Computed values

| Crystal | Space group | System | Theory | Result |
|---|---|---|---|---|
| Nb2TaN3 | P2_1/m | ε_[001] = -2%, uniaxial | r²SCAN | longest distance from N to its first shell of neighbours 2.310 Å; mean transverse strain 1.026 % |
| AlGaBN3 | Cm | at a pressure of 4 GPa | r2SCAN+D3(BJ) | longest distance from N to its first shell of neighbours 1.837 Å; change in volume -1.942 % |
| V3In3N8 | Pm | +3.6% biaxial strain parallel to (001) | GGA-PBE | longest distance from N to its first shell of neighbours 2.347 Å; strain normal to the (001) plane -4.434 % |
| ordered Si2.5Ge0.5N4 | Cc | +2% biaxial strain parallel to (001) | r²SCAN | longest distance from N to its first shell of neighbours 1.861 Å; strain normal to the (001) plane -1.038 % |
| YScAl2N4 | Pmm2 | -1% biaxial strain in the (001) plane | GGA-PBE | longest distance from N to its first shell of neighbours 2.355 Å; strain normal to the (001) plane 0.450 % |
| ordered Hf0.5Zr0.5MoN2 | Pmm2 | - | r²SCAN | longest distance from N to its first shell of neighbours 2.249 Å |
| AlSc5N6 | C2/m | ε_[100] = -1%, uniaxial | GGA-PBE | longest distance from N to its first shell of neighbours 2.268 Å; mean transverse strain 0.186 % |
| In2GaAl3N6 | Cm | -0.75% biaxial strain in the (001) plane | GGA-PBEsol | longest distance from N to its first shell of neighbours 2.159 Å; strain normal to the (001) plane 0.634 % |
| Al2InN3 | Cm | +1% biaxial strain parallel to (010) | GGA-PBEsol | longest distance from N to its first shell of neighbours 2.167 Å; strain normal to the (010) plane -0.677 % |
| ordered Sc0.4In0.2Al0.4N | Immm | at a pressure of 1.5 GPa | GGA-PBEsol | longest distance from N to its first shell of neighbours 2.269 Å; change in volume -0.679 % |
| AlGa2BN4 | Cm | at a pressure of 1.5 GPa | rVV10 | longest distance from N to its first shell of neighbours 1.822 Å; change in volume -5.392 % |
| GaSc4YN6 | Cm | +1% biaxial strain parallel to (100) | r²SCAN | longest distance from N to its first shell of neighbours 2.615 Å; strain normal to the (100) plane -0.429 % |